We ran phonons alone in r²SCAN, at 300 K on the Hf-Mo-Al compound Hf2MoAl3 [R-3m] and found that its r2SCAN electron mean free path at 300 K is 4.4 nm.

When B2 rhodium aluminide [Pm-3m] is calculated with phonons alone in r²SCAN, at 300 K, the r2SCAN electron mean free path at 300 K is 58.9 nm.